Al2O3/GaN(0001) interface, N atom (bonded to 3 Ga at 1.83 to 1.84 Å; 2.1 Å from the defect's centre; 4.2 Å into the GaN from the interface at the Ga face (0001) of GaN) at a Ga vacancy (charge -3; 3.4 Å into the GaN from the interface at the Ga face (0001) of GaN) in a stack by HSE06 (remark: one small model of the interface; the glass has partly ordered; includes a wider rearrangement of the stack) => N IAO charge (ground state) -0.91 e
commensurately strained Al0.25Ga0.75N on (0001) GaN, N atom (bonded to 4 Ga at 1.94 to 1.97 Å; 5.1 Å from the defect's centre; 1.0 Å into the Al0.25Ga0.75N from the interface at the Ga face (0001) of GaN) at an N vacancy (charge +1; 6.1 Å into the Al0.25Ga0.75N from the interface at the Ga face (0001) of GaN) in a stack by HSE06 (remark: one small model of the interface; the alloy is an ordered stand-in) => N IAO charge (ground state) -0.86 e
SiO2 on Si3N4, N atom (bonded to 2 Si at 1.73 to 1.79 Å and 1 Sb at 2.07 Å; bonded to the added Sb; 5.0 Å into the amorphous Si3N4 from the other interface) at a Si dangling bond (backed by three N) with Sb in place of the Si (charge +1; spin moment 1 μB; 6.7 Å into the amorphous Si3N4 from the interface) in a stack by HSE06 (remark: one small model of the interface) => N IAO charge (ground state) -1.09 e
non-crystalline HfO2 layer over a non-crystalline In2O3 underlayer, added N atom (bonded to 3 Hf at 2.12 to 2.24 Å and 1 In at 2.20 Å; at the interface) at an O vacancy with added N (charge -1; at the interface) in a stack by HSE06 (remark: one small model of the interface) => N IAO charge (ground state) -0.94 e
polar-oriented GaN with Si3N4 overlayers, N atom (bonded to 4 Ga at 1.92 to 1.97 Å; 3.2 Å from the defect's centre; 6.0 Å into the GaN from the interface at the N face (000-1) of GaN) at an N vacancy (charge +1; 6.0 Å into the GaN from the interface at the N face (000-1) of GaN) in a stack by HSE06 (remark: one small model of the interface) => N IAO charge (ground state) -0.85 e
amorphous Al2O3 on amorphous InGaZnO4, added N atom (bonded to 1 N at 1.08 Å; 0.5 Å into the amorphous InGaZnO4 from the interface) at an O vacancy with 2 N in place of 2 O beside it (charge +6; 0.1 Å into the amorphous Al2O3 from the interface) in a stack by HSE06 (remark: one small model of the interface; includes a wider rearrangement of the stack; an unsure alignment; atoms move off their sites) => N IAO charge (ground state) 0.16 e
non-crystalline Al2O3 layer over a non-crystalline InGaZn4O7 underlayer, added N atom (bonded to 1 O at 1.54 Å and 3 Al at 1.89 to 1.96 Å; 5.3 Å into the amorphous Al2O3 from the interface) at an O vacancy with added N (charge +1; 5.3 Å into the amorphous Al2O3 from the interface) in a stack by HSE06 (remark: one small model of the interface) => N IAO charge (ground state) -0.67 e
nitrided SiO2 on the polar faces of 4H-SiC, N atom (bonded to 3 Si at 1.72 to 1.73 Å; 4.5 Å from the defect's centre; 1.0 Å into the amorphous SiO2 from the interface at the Si face (0001) of 4H-SiC) at an O vacancy (charge 0; 3.9 Å into the amorphous SiO2 from the interface at the Si face (0001) of 4H-SiC) in a stack by HSE06 (remark: one small model of the interface) => N IAO charge (ground state) -1.13 e